Computed values

With PBE0-D3(BJ)/SMD//B3LYP-D4, we obtain for the wet chemical oxidation of the Si-Si bond of Si(SiH₃)(OH)F-SiH₃ (Si cluster model) with aqueous H₂O₂ (3 more waters included explicitly, 1 mol dm⁻³ etchant, oxidation proceeds stepwise) (remark: this method missed its lab check) a Δ‡G at 25 °C (greatest increase from the reactants or any preceding local minimum) of 75.3 kJ/mol and a common logarithm of the transition-state theory (TST) rate per bond per second in 1 molar etchant at 25 °C of -0.4.
Calculations on GaN (wurtzite), Ca content 8.33% and Ti content 8.33% of cation sites ((0001) film, -2% epitaxial strain, one Ga₄₀Ca₄Ti₄N₄₈ SQS supercell) with r2SCAN+rVV10 (remark: this method missed its lab check) yield an in-plane optical dielectric constant (perpendicular to c) of 5.67 and a high-frequency relative permittivity ε_∞ along c of 6.03.
Calculations on a C atom (in C11H13Hf; bonded to H, 2 C and Hf; one of 8 alike) of reacted HfCp2Me2 (split into C11H13Hf (on Ru) and CH3 (on Ru)) on clean (0001) surface of ruthenium (areal coverage of 0.99 per square nanometer) with r2SCAN+rVV10 (remark: other products may be lower) yield a carbon–hydrogen bond length of 1.08 Å, a length of the shortest carbon–carbon bond of 1.40 Å, a max. C-C bond distance of 1.42 Å, a carbon–hafnium bond length of 2.56 Å and a height above the topmost non-hydrogen atom of the adsorbate-free surface of 4.1 Å.
With LAK on r2SCAN geometries, we obtain for a Ga atom (bonded to 4 O; 2.33 Å from the defect) at an O vacancy (charge +2; the missing O was bonded to 1 Ga and 2 Zn; nearest metals Zn at 2.3 Å, Ga at 2.3 Å, Ga at 3.0 Å, Zn at 3.2 Å and Ga at 3.8 Å) in low-density amorphous InGaZnO₄ (5.53 g/cm³) (remark: such values missed their lab check; a learned potential made the glass; includes a lasting rearrangement of the glass) a ⁷¹Ga quadrupole coupling constant (C_Q) of 29.6 MHz.
With r2SCAN on HSE06 geometries, we obtain for a substitutional Zn dopant (Zn(Si)) in diamond cubic silicon in Fd3̄m (charge -1, spin 1/2, about Cs symmetry, nucleus: Si with 4 Si at 2.36 to 2.37 Å, 3.81 Å from the atom with the most spin, mean of 2 alike) a net spin within the atom's Voronoi cell of 0.033 electrons.
Calculations on gaseous HfF4(NHMe2) (name: (dimethylamine)tetrafluorohafnium) with ωB97M-V//ωB97X-D3(BJ) (remark: not checked against measurements) yield an IP_vert of 11.35 eV and an AIE (cation is a loosely bound fragment complex) of 9.02 eV.
Calculations on a Te-on-O substitution (Te(O)) in monoclinic zirconium dioxide in P2₁/c (O site with Zr coordination number 3 and average bond distance 2.09 Å, supercell moment 1 μB for charge +1, 0 μB for charge 0) with HISS (remark: it has rearranged away from the named sites; one charge is never the lowest (negative U); the host also self-traps holes; such values missed their lab check) yield a full width at half maximum of the emission band at 0 K for hole capture at charge 0 of 0.45 eV.
With r2SCAN+rVV10, we obtain for the reaction Ge2H6(g) → Ge2H5* + H* (dissociative adsorption) at neighbouring atoms of two dimers in one row (bare Ge and bare Ge) on adsorbate-free Si(001)-(2×1) (in-plane supercell area 2.36 nm²) (remark: not checked against measurements) a reactant adsorption energy (negative if bound) of -0.66 eV, an energy change on going from the separated reactants to the product of -1.86 eV and a reaction energy at the most stable site found, from separated reactants to product of -2.02 eV.
Calculations on Si–O bond cleavage in Si(NHSiH₃)(OSiH₃)(OH)-OSiH₃ (silicon oxynitride cluster model) by H2O in aqueous solution (model with 3 extra explicit waters, reacting associatively in pure water) with PBE0-D3(BJ)/SMD//B3LYP-D4 (remark: this method missed its lab check; the change with temperature is unreliable) yield a decadic logarithm of the Eyring–Polanyi rate per bond in s⁻¹ at 80 °C in neat water of -0.1 and a decadic logarithm of the Eyring–Polanyi rate per bond in s⁻¹ at 160 °C in neat water of 0.4.
With ωB97M-V//r2SCAN+rVV10, we obtain for the reaction [C2H5O]* + Hf(NMe2)4 → NMe2* + [C2H5O]Hf(NMe2)3 (Hf(NMe2)4 = tetrakis(dimethylamido)hafnium) at a full inhibitor layer of ethanol (bound by EtOH + OH* → C2H5O* + H2O; 5.4 per nm²) on amorphous Al₂O₃ surface bearing 7.2 OH groups per nm² (in-plane cell area 1.11 nm²) (remark: not checked against measurements; one patch of a glass that a learned potential made; the separated products may be too high; the slab has a lower form) an energy of the separated products relative to the separated reactants of 1.07 eV.
Calculations on Hf₀.₅Zr₀.₅O₂:(Lu,Ta) in the polar Pca2₁ phase, on 3.12% and 3.12% of cation sites respectively (σ = 0, single SQS configuration, Hf₁₅Zr₁₅LuTaO₆₄) with GGA-PBEsol (remark: not checked against measurements) yield a K_VRH of 212 GPa and a Hill shear modulus, G_H of 108 GPa.
With ωB97X-D3(BJ), we obtain for gaseous SiH3(OPh)⁺ (doublet, cation of: (phenoxy)silane) an energy of zero-point vibrations of 3.291 eV.
Calculations on gaseous Ta(NtBu)Cl (name: (tert-butylimido)chlorotantalum) with binary-encounter-Bethe (BEB) theory on Hartree-Fock orbitals with an ωB97M-V threshold (remark: not checked against measurements; Hartree-Fock's electronic state may differ from DFT's; spin-contaminated) yield a Maxwellian electron-impact ionization rate coefficient at T_e = 2 eV of 1.2e-15 m³/s, a Maxwellian electron-impact ionization rate coefficient at T_e = 3 eV of 6.6e-15 m³/s, a Maxwellian electron-impact ionization rate coefficient at T_e = 5 eV of 3.4e-14 m³/s and a Maxwellian electron-impact ionization rate coefficient at T_e = 10 eV of 1.6e-13 m³/s.
Calculations on MoCl5 adsorbed on a full inhibitor layer of aniline (bound by aniline → C6H6N* + ½ H2; 2.6 per nm²) on bare Mo(110) (1.54 nm² cell, gas at 10 Pa) with transition-state theory on optB88-vdW//r2SCAN+rVV10 (remark: not checked against measurements; each molecule is taken to wait as the bound ion; the adsorbed precursor is ionized, so this holds only at about one per cell; with estimated vibrations) yield a log10 of the equilibrium fractional coverage by the intact molecule at 400 °C, ignoring reactions of 0.0.
With ωB97M-V//ωB97X-D3(BJ), we obtain for gaseous ZrFCl (name: chlorofluorozirconium) a multiplicity of the most stable spin state of 3.
Calculations on the reaction La* + CO(g) → La(CO)* at a top La atom (originally bonded to 8 Cl) on (101̄0)-oriented LaCl₃ surface (1.96 nm² slab cell) with rev-vdW-DF2//r2SCAN+rVV10 (remark: not checked against measurements) yield a ΔE of ligand uptake of -0.47 eV.
Calculations on an In atom (bonded to 6 O at 2.15 to 2.42 Å) in amorphous In2O3 (defect-free, quenched sample 4) with r2SCAN with semicore states (remark: such values missed their lab check, which had only other elements; a learned potential made the glass) yield an indium-115 quadrupolar coupling C_Q of 137 MHz.
With r²SCAN, we obtain for a Zn atom (bonded to 4 O; 2.69 Å from the defect) at an O vacancy (charge +2; the missing O was bonded to 3 In and 1 Zn; nearest metals In at 2.3 Å, In at 2.7 Å, Zn at 2.7 Å, In at 2.8 Å and In at 3.4 Å) in amorphous 5:1:3 indium-gallium-zinc oxide (remark: not checked against measurements; a learned potential made the glass; includes a lasting rearrangement of the glass; without the cell's charged background, about 0.2 eV higher per unit of positive charge; with the core hole its sign may differ) an initial-state ΔBE(Zn 1s) vs. the Zn mean in the defect-free film of 0.09 eV and an initial-state Zn 1s core-level binding energy shift relative to the same atom in the defect-free structure of 0.15 eV.
With r²SCAN, we obtain for a Cd-on-Zn substitution (Cd(Zn)) in sphalerite zinc telluride (zero net charge) (remark: a lower structure may have been missed; this charge state may not be the stable one) an onsite force constant Φ_ii of the cadmium atom along any direction of 5.5 eV/Å².
Calculations on the C₈H₆O₄ molecule in water (singlet, protonated at carboxyl O ×2; ligand, in any protonation state: phthalate) with B3LYP-D4/C-PCM with 12 explicit outer waters yield a mean number of solute–H···OH₂ hydrogen bonds to the outer waters of 2 and a mean number of HOH···solute hydrogen bonds from the outer waters of 3.
With r²SCAN, we obtain for N on the O site (N(O)) in sinoite (disilicon dinitride oxide) (in the q = -1 charge state) a ⟨q_Bader⟩ over 2 N atoms at 3.5 Å from the defect centre of -2.31 e, an atoms-in-molecules (AIM) charge of one oxygen atom 3.6 Å from the defect's center of -1.64 e and an atoms-in-molecules (AIM) charge of one silicon atom 3.6 Å from the defect's center of 3.12 e.
Calculations on AlN (wurtzite), Mg content 16.7% and Hf content 16.7% of cation sites ((0001)-oriented film at -2% biaxial strain, single Al₃₂Mg₈Hf₈N₄₈ special quasirandom structure, monodomain) with r2SCAN+rVV10 (remark: this method missed its lab check) yield a substrate-clamped piezoelectric constant d33,f in the out-of-plane direction of 6.22 pm/V.
With LAK on r2SCAN geometries, we obtain for an O atom (bonded to 2 In and 2 Zn; 3.57 Å from the defect) at an O vacancy (charge +2; the missing O was bonded to 1 In and 4 Zn; nearest metals Zn at 2.0 Å, Zn at 2.0 Å, In at 2.3 Å, Zn at 2.8 Å and Zn at 2.9 Å) in amorphous ternary oxide containing indium and zinc in a mole ratio of 1 to 3 (remark: such values missed their lab check; a learned potential made the glass) a ¹⁷O quadrupolar coupling constant C_Q of -1.31 MHz.
With r2SCAN+rVV10 on r2SCAN geometries, we obtain for (111) cleavage with Ni replacing Al atoms at the fracture plane in cubic aluminum in Fm3̄m (Ni areal density 3.63 nm⁻², i.e. 1 per 4 in-plane primitive cells, uncharged cell, interlayer spacing 2.30 Å at the cut) (remark: the same calculation in r2SCAN missed its lab check) an E_seg per Ni atom (bulk → relaxed cleavage surface, negative values weaken cohesion) of 0.18 eV and a relaxed (W_sep − W_sep,pure)/W_sep,pure of 4.9 %.
With RPBE//r2SCAN+rVV10, we obtain for the hydroxylated (0001) surface of wurtzite ZnO, bearing 5.6 bridging OH per nm², after uptake of 3.7 HCl per nm² (1.08 nm² slab cell) (remark: a rebuilt layer, which a real surface needn't reach; the polar slab has an unscreened field) a vacuum potential energy step change from the unmodified surface, relative to the deep-slab potential of 2.24 eV.
With GGA-PBEsol, we obtain for a single Rh adatom at a B-type step on Rh(111) with Zn in every other edge site (remark: the same calculation in r2SCAN+rVV10 missed its lab check on metal adatoms; the added element's arrangement is assumed; one such structure, met by chance) an E_ads (free-atom reference) after it has entered or rearranged the surface of -6.480 eV.
With a mean-field microkinetic model on optB88-vdW//rev-vdW-DF2 (worse than guessing on published processes), we obtain for thermal Ni₂Si ALD with Ni(CH₂CHCH₂)₂ as the precursor followed by SiCl₄ and then H₂ as co-reactants on the Ni-terminated (100) face of δ-Ni₂Si (b axis shortest, c axis longest) (doses: 10 Pa for 2 s then 100 Pa for 10 s then 100 Pa for 10 s, with 5 s purges) (remark: this model missed its lab check; growth from the precursor alone may be false; the precursor already loosens a ligand as it lands; the model has no sink for the precursor's carbon, so any that stays limits growth; unlimited, CVD-like growth from an endless supply of gas, off the film's composition, with solid C favoured) a net number of Ni atoms deposited per unit area per cycle at 300 °C of 1500 atoms/nm², a net number of Si atoms deposited per unit area per cycle at 300 °C of 1.6 atoms/nm², a net number of Ni atoms deposited per unit area per cycle at 400 °C of 170000 atoms/nm² and a net number of Si atoms deposited per unit area per cycle at 400 °C of 1.8 atoms/nm².
With PBEsol ΔSCF on r2SCAN geometries, we obtain for an O atom (bonded to 1 Ti at 1.91 Å and 2 Zr at 2.07 to 2.14 Å; bonded to the added Ti; 4.3 Å into the monoclinic ZrO2(010) from the electrode's outer plane) at Ti on Zr's site (3.0 Å into the monoclinic ZrO2(010) from the electrode's outer plane) in a stack of m-phase ZrO₂(010) film between TiN(001) contacts with 5.5 added oxygen atoms per square nanometer (remark: atoms' shifts narrowly missed their lab check; one small model of the interface; the shift's zero is unsure by a few tenths of an eV) an O 1s binding energy minus its mean over atoms 3 to 5.5 Å from the metal in monoclinic ZrO₂(010) without the defect of -0.39 eV, an initial-state term of ΔE_B(O 1s) relative to the mean E_B at 3–5.5 Å from the metal in defect-free monoclinic ZrO₂(010) of -0.11 eV and an O 1s final-state shift relative to the mean line of defect-free monoclinic ZrO₂(010) between 3 and 5.5 Å from the metal of -0.28 eV.
With ωB97X-D3(BJ), we obtain for gaseous LaH2(OH)⁻ (doublet, anion of: dihydrido(hydroxo)lanthanum) a Hirshfeld partial charge on lanthanum of 0.02 e, a Hirshfeld atomic charge of each terminal H bound to the La centre of -0.32 e, a Hirshfeld charge of the hydroxo ligand of -0.37 e, a Hirshfeld spin density on La of 0.97, a Hirshfeld spin population on each terminal H atom bonded to the central La of 0.01 and a Hirshfeld fragment spin population ρ_spin of the hydroxo ligand of 0.01.
With r²SCAN, we obtain for C on O's site in rhombohedral BaTiO3 in R3m (remark: the spin is unsure) a number of singly occupied orbitals in the +6 charge state of 0.0, a number of singly occupied orbitals in the +4 charge state of 0.0, a number of singly occupied orbitals in the 0 charge state of 2, a number of singly occupied orbitals in the -2 charge state of 0.0 and a C site-projected magnetic moment inside the PAW augmentation sphere, defect charge 0 of 0.76 μB.
With r²SCAN, we obtain for a Zn atom (bonded to 4 O; 3.69 Å from the defect) at interstitial H (charge +1; as a hydroxyl; nearest metals Zn at 2.3 Å, Zn at 2.4 Å, Zn at 2.4 Å, Zn at 2.6 Å and Zn at 2.7 Å) in amorphous 1:1:4 indium-gallium-zinc oxide (remark: not checked against measurements; a learned potential made the glass; includes a lasting rearrangement of the glass; without the cell's charged background, about 0.2 eV higher per unit of positive charge; with the core hole its sign may differ) an initial-state ΔBE(Zn 1s) vs. the Zn mean in the defect-free film of 0.01 eV and an initial-state Zn 1s core-level binding energy shift relative to the same atom in the defect-free structure of 0.13 eV.
Calculations on a Sn-on-Zr substitution (Sn(Zr)) in cubic zirconium nitride in Fm3̄m with r²SCAN (remark: not checked against measurements) yield an E_sol(Sn), μ_Sn = E_bulk(Sn), μ_Zr = E_bulk(Zr) of 6.35 eV.